* PdFe₂Co [P-6m2, no. 187]: LDA net spin moment 1.77 Bohr magnetons per atom
* CeAl₄ [I4/mmm, no. 139]: PBE net spin moment 0.14 Bohr magnetons per atom
* TiNbCo₄ [F-43m, no. 216]: r2SCAN (remark: doubtful) net spin moment 0.89 Bohr magnetons per atom
* AuBe5-type ZrNi₅ [F-43m, no. 216]: WC (remark: doubtful) net spin moment 0.07 Bohr magnetons per atom
* Pb₃ZrRu₂O₉ [Cmmm, no. 65]: LDA net spin moment 0.20 Bohr magnetons per atom
* Fe3CoNi8 [P2/m], +3% biaxial strain in the (010) plane: PBE net spin moment 1.24 Bohr magnetons per atom
* MnNi₂Cl₆, atomically thin sheet: vdW-DF2 net spin moment 1.00 Bohr magnetons per atom
* CrTaO₄ [I4₁md, no. 109]: LDA+U net spin moment 0.50 Bohr magnetons per atom
* TiTa₂WCo₈ [P3m1, no. 156]: PBEsol (remark: doubtful) net spin moment 0.17 Bohr magnetons per atom
* tetragonal SrRuO₃ [I4/mcm, no. 140], under uniaxial strain of +3% in the [110] direction: PW91 net spin moment 0.38 Bohr magnetons per atom [observed: unstrained SrRuO3 (Pnma): saturation moment per atom 0.32 μB]
* CuZn2As2O8 [P-1]: r2SCAN net spin moment 0.08 Bohr magnetons per atom
* YFe3 [R-3m], +1.6% biaxial strain in the (0001) plane: PBE net spin moment 1.45 Bohr magnetons per atom [observed: unstrained YFe3 (R-3m): saturation moment per atom 1.25 μB]